At the HSE06 level, A-type scandium oxide(0001) (film 11.1 angstroms in thickness) shows a calculated min. direct gap of 5.689 eV. As measured, bulk Sc2O3 (cubic, Ia-3) has a band gap of 6.0 eV.
At the r²SCAN+D3(BJ) level, copper (Cu) shows a density of states N(E) averaged over approximately EF ± 0.2 eV of 0.283 states/eV per atom and an average vF of 11.52 10⁵ m/s.
According to PET-MAD-S 1.6 (machine-learned potential), In5Au4Ag (space group Pm, No. 6) (remark: doubtful: the cell and its end members may not have kept one structure) has a ΔE_mix vs. Pm AgIn and Pm AuIn of -30.73 meV/atom.
According to HSE06@PBE, Pb5Se4Te(100) (space group C2/m, No. 12) (film 12.6 angstroms in thickness) has a conduction band minimum below the vacuum level of 3.80 eV.
According to r²SCAN, a freestanding sheet of MoWS3Se (space group Cm, No. 8) (N = 2 layers) (remark: doubtful) has an ionization potential of 4.95 eV.
According to r²SCAN+D3(BJ)-ATM, Cd4CsP3(11-20) (space group R-3m, No. 166) (film 8.7 angstroms in thickness) has an ionization potential of 4.16 eV.
At the PBEsol level, Mg3ZnGe2Si2N8 (space group P1) shows a me* of 0.29 m0.
According to optB88-vdW, SnSb2S2Te2 (space group R3m, No. 160) has a second-order elastic constant C44 of 20.41 GPa and a polycrystalline Poisson's ratio ν (Hill average) of 0.266.
According to r²SCAN, a Zn_Pt center (next to 5 Ge, 4 Ni and 1 Si) in Ni2Pt2SiGe3 (space group Pm, No. 6) (on 1 of 8 sublattice sites) has a lattice parameter along the a axis of 5.463 Å, a lattice parameter b of 3.591 Å, a lattice parameter c of 5.975 Å, an average nearest-neighbor distance at the 10-coordinate dopant site of 2.633 Å and a relative change in volume per atom of -0.054 %.
At the PBE level, a Zn_Al center in thallium tetrafluoroaluminate (TlAlF4) (space group I4/mcm, No. 140) (on 1 of 4 sublattice sites) (remark: doubtful: the moment doesn't fit the electron count, so bands are partly filled on this k-mesh) shows a total magnetization of the cell of 0.733 μ_B and a largest on-site spin moment of 0.071 μ_B.
According to PBE, a neutral Mg-on-Zn antisite (site 2 of 2) in Mg2CdZnTe4 (space group P1) (32-atom cell, from the pure elements) has a ΔEf of -0.92 eV.
According to PBEsol, Ru3Cu (space group Pm-3m, No. 221) has a magnetic moment of 0.37 μ_B/atom.
According to HSE03, the (11-20) surface of InGaSb2 (space group P3m1) (9.1 Å film) has an ionization potential of 5.04 eV.
According to PBEsol, RbK2Cl3(110) (space group I4/mmm, No. 139) (film 6.3 angstroms in thickness) has an E_surf of 0.12 J m-2.
According to PBE, a (010) thin film of ScBaGeSi (around 8 Å in thickness, indices relative to the ordered structure's axes, outermost Ge exchanged for Al) has a mean nearest-neighbor separation of 2.767 Å, a thickness d from the bottommost to the topmost atom of 6.781 Å and a first-neighbor distance from a substitutional site to the film's host atoms of 2.453 Å.
At the revPBE level, LiBa3Ru2O9 (space group P63/mmc) (remark: not the ground state) shows a density of states N(E) averaged over approximately EF ± 0.4 eV of 0.734 states/eV per atom and a largest on-site spin moment of 0.003 μ_B.
At the PBEsol level, In2BrI (space group Amm2, No. 38) shows a vt (polycrystal) of 1.308 km s⁻¹ and a Debye temperature (elastic) of 136.6 K.
According to PET-OMAD-S (machine-learned potential), In2NAs (space group R3m) has a V/N of 21.3 Å^3/atom.
According to r²SCAN, a Ga_Ge center (site 2 of 2) in SnGe2SiO8 (space group Cmm2, No. 35) (12.5% Ga-doped) has a calculated widest gap in the density of states around EF of 2.753 eV and a calculated energy separation between the highest filled and lowest empty states of 0.000 eV.
According to PBEsol, CoRh(11-20) (space group R-3m, No. 166) (film 7.8 angstroms in thickness) has a density of states N(E) averaged over approximately EF ± 0.2 eV of 1.445 states/eV per atom, a near-EF spin polarization of -24.64 % and a largest on-site spin moment of 2.009 μ_B.
According to Stillinger-Weber (force field), Zn2Hg3SeTe4(010) (space group Cm, No. 8) (film 9.0 angstroms in thickness) has an E_surf of 0.53 J m-2.
According to optB86b-vdW, a Br_Se center (site 1 of 6) in SnZrHfSe6 (space group P3m1, No. 156) (on 1 of 24 sublattice sites) has a calculated energy separation between the highest filled and lowest empty states of 0.000 eV.
At the mBJ level, a neutral Sb-on-Ga antisite (next to 1 As and 3 Sb) in Ga2AsSb (space group P3m1) (36-atom cell) (remark: doubtful: the moment doesn't fit the electron count, so bands are partly filled on this k-mesh) shows a total magnetization of the cell of 0.500 μ_B and a largest on-site spin moment of 0.060 μ_B.
According to LDA, a neutral v_N center (site 5 of 8) in Sn3Ge3N8 (space group Pm, No. 6) (28-atom cell, μi = μi(pure element)) (remark: doubtful: it includes the strain energy of another functional's geometry) has a ΔEf of 2.63 eV.